Computed values

CdPbSe2 (R-3m), biaxially strained by -1.5% in the (0001) plane / LDA (remark: doubtful: the gap is so narrow that the bands may be crossed or inverted) / calculated VBM–CBM gap: 0.10 eV
ZnNi2La (P63/mmc), biaxially strained by +1.2% in the (0001) plane / MACE-MPA-0 (machine-learned potential) / cell volume per atom: 16.8 Å3/atom
Au5Rb (P6/mmm), +3.6% shear, axes [1-100] and [11-20] / r2SCAN+D4 / N(E) within ~0.2 eV of EF: 0.206 states/eV per atom
Cu7Ag2NiPt2 (Pmmm), biaxially strained by -3.6% in the (001) plane / PBE / cell volume per atom: 13.2 Å3/atom
SnSeTe, 2D form / PBEsol (remark: doubtful) / work function φ: 5.32 eV
SnZrSi2O8 (Pm) / MACE-MPA-0 (machine-learned potential) (remark: without LO-TO splitting) / highest Γ-point phonon frequency: 850 cm-1
ordered Sn0.25Ge0.75O2 (Cmmm), ε = +2.4% along [010], all other strain components zero / rigid-ion Morse (force field) / elastic strain energy: 8.021 meV atom⁻¹ / uniaxial tensile stress (negative in compression): 10.31 GPa
Sn3GeO8 (I-42m), at 5 GPa / PBE0 / calculated Eg^dir: 3.749 eV
In3AlP2As2 (Cm) / PBEsol / E_f: -0.26 eV per atom
W2S3Se (P3m1) / optB86b-vdW / calculated VBM–CBM gap: 0.81 eV
ordered W0.5Mo0.5SeTe (P3m1), biaxially strained by -2% in the (0001) plane / HSE06@PBE / calculated VBM–CBM gap: 1.05 eV
GeTiO4 (Cmmm) / MACE-MPA-0 (machine-learned potential) / E_f: -2.48 eV per atom